Simulation summary

Within DFT (PBE), the (11-20) surface of Sc3InN4 (R-3m) (6.5 Å film) is found to have an ionization energy of 4.02 eV. Within HSE06@PBE, the (100) surface plane of Ge₂Si (Imma) (4.0 Å film with H-terminated surfaces) is found to have an ionization energy of 5.33 eV. Within HSE06@PBE, the (010) surface plane of alpha-stannous sulfide (slab thickness = 4.0 Å) is found to have an ionization energy of 5.46 eV. When SnS (Pnma) is measured, the ionisation energy is 4.71 eV (single crystal, 300 K, XPS). Within DFT-LDA, an ultrathin sheet of Sb₂Se₂Te (R-3m) (1-layer) is found to have an ionization energy of 5.69 eV. Within PBE+D3(BJ), an ultrathin sheet of MoSSe (P6₃mc) (3L) (remark: doubtful) is found to have an ionization energy of 3.83 eV. Within HSE06@PBE, the (110) surface plane of rock-salt strontium monoselenide (slab thickness = 6.6 Å) is found to have an ionization energy of 4.35 eV. The (010) surface of YIn2GaN4 (Cm) (7.1 Å film) was studied in r2SCAN meta-GGA, where its ionization energy equals 4.60 eV. The (11-20) surface of Cs2O (R-3m) (12.8 Å film) was studied in PBE+D3(BJ), where its ionization energy equals 2.06 eV. The (100) surface plane of BiSbSe₃ (Pnma) (slab thickness = 17.4 Å) was studied in r2SCAN meta-GGA, where its ionization energy equals 5.53 eV. Within HSE06@PBE, the (0001) surface plane of alpha-quartz silicon(IV) oxide (P3₁21) (slab thickness = 5.4 Å) is found to have an ionization energy of 9.64 eV. In the lab, SiO2 (amorphous) shows an ionisation energy of 9.4 eV. Within TPSS, the (11-20) surface plane of AsGeHgN (P3m1) (slab thickness = 7.7 Å) is found to have an ionization energy of 5.19 eV. A sheet of Pt2SSe3 (Pm) (2 layers) was studied in optB88-vdW (remark: doubtful), where its ionization energy equals 5.71 eV. The (110) surface plane of zinc-blende indium monoantimonide (slab thickness = 11.5 Å) was studied in HSE06 hybrid DFT, where its ionization energy equals 4.88 eV. When it is measured, the ionisation energy is 4.77 eV (single crystal, (110) face, 300 K, p-type, 5e14 cm-3, photoelectric emission). Within LDA+SOC, the (001) surface plane of rock-salt sodium bromide (slab thickness = 15.1 Å) is found to have an ionization energy of 6.43 eV. The (11-20) surface plane of Ge₃Sn (R3m) (8.3 Å film with H-terminated surfaces) was studied in r2SCAN+rVV10, where its ionization energy equals 4.61 eV. Within HSE06@PBE, the (0001) surface plane of beta-trisilicon tetranitride (slab thickness = 5.9 Å) is found to have an ionization energy of 7.05 eV. Within PBE0@PBE, a (110)-cut slab of boron monophosphide (ca. 11 Å thick, outermost phosphorus exchanged for arsenic) is found to have an ionization energy of 6.00 eV. Within DFT (PBEsol), the (100) surface plane of GeO₄Si (P-42₁m) (slab thickness = 6.5 Å) is found to have an ionization energy of 8.55 eV. The (010) surface plane of Al₄As₂PSb (Cm) (slab thickness = 10.2 Å) was studied in HSE06 hybrid DFT, where its ionization energy equals 5.67 eV. Within BLYP, the (100) surface plane of tetragonal zirconium(IV) oxide (slab thickness = 5.4 Å) is found to have an ionization energy of 4.81 eV. The (110) surface plane of zinc-blende aluminium arsenide (F-43m) (slab thickness = 6.0 Å) was studied in HSE06 hybrid DFT, where its ionization energy equals 5.80 eV. Experimentally, AlAs (F-43m) has an ionisation energy of 6 eV. An ultrathin sheet of Ga₂SeTe (P3m1) (3L) was studied in HSE06@PBE (remark: doubtful), where its ionization energy equals 4.76 eV. The (001) surface plane of ClHg₂P₃ (C2/c) (slab thickness = 7.5 Å) was studied in DFT (PBE), where its ionization energy equals 5.25 eV. The (010) surface of Zn2SSe (Cm) (5.8 Å film) was studied in DFT (PBE), where its ionization energy equals 5.70 eV.